DFT results

At the rSCAN level, C54 Si$_2$Ti (No. 70) ([100] axis strained uniaxially by -2.4%) shows a density of states within about 0.2 eV of the Fermi energy of 0.350 states/eV per atom.